First-principles data

Task: estimate the r²SCAN result for Li2MgNiO4 (I4/mmm).
Answer: density 4.07 g/cm³, cohesive energy 4.42 eV/atom and states at Fermi level 0.409 per eV per atom

Q: What does r²SCAN+rVV10 give for B2O3 (diboron trioxide) (I213)?
A: The density is 0.54 g/cm³, the energy above competing phases is 93 meV/atom and the cohesive energy is 6.72 eV/atom.
Measurements on B2O3 (amorphous) find a density of 1.8 g/cm³. Measurements on B2O3 (phase not stated) find a cohesive energy of 3145.7 kJ/mol (298 K, enthalpy of atomisation at 298.15 K).

Q: What does r²SCAN give for Y4B (Pmmn)?
A: The density is 4.44 g/cm³, the energy above competing phases is 25 meV/atom, the cohesive energy is 4.70 eV/atom and the states at Fermi level is 0.72 per eV per atom.

Q: What does r²SCAN give for Zn3InAlN4 (Pc)?
A: The density is 5.98 g/cm³, the energy above competing phases is 52 meV/atom and the cohesive energy is 3.63 eV/atom.

Q: What does r²SCAN+U give for Cu2La3O7 (Cmcm)?
A: The density is 7.11 g/cm³.

Q: What does r²SCAN give for H2Li2P2Zn3 (P-3m1)?
A: The density is 2.93 g/cm³, the energy above competing phases is 38 meV/atom, the cohesive energy is 2.51 eV/atom and the states at Fermi level is 0.04 per eV per atom.

Task: estimate the r²SCAN+rVV10 result for MgMo2Se7 (P21).
Answer: density 5.46 g/cm³ and energy above competing phases 53 meV/atom

Q: What does r²SCAN+U give for Ag2Cu2Fe5NaSe10 (I-4)?
A: The density is 5.03 g/cm³.